Computed values

## Ba4Ta2O9 (P63/m), -1.2% uniaxial strain along [1-100]
PET-MAD-S 1.6 (machine-learned potential) results
energy relative to the unstrained cell: 0.730 meV/atom
uniaxial stress, positive in tension: -1.131 GPa

## Ga2Hf3 (P4/mbm, #127), (001) plane strained biaxially by +2%
mBEEF results
remark: doubtful
energy relative to the unstrained cell: 4.404 meV/atom